First-principles data

## TiTa2CN2 [P-3m1]
vdW-DF-cx results
DOS within ~0.2 eV of EF: 0.395 states/eV per atom

## RuFe [R-3m]
PBE results
remark: not the ground state
DOS within ~0.2 eV of EF: 1.217 states/eV per atom
mean magnitude of the group velocity on the Fermi surface: 3.859 10⁵ m/s
spin polarisation near the Fermi level: 1.12 %
largest local spin magnetic moment μ_spin: 2.091 μB
E − E(Cmmm): -92.52 meV per atom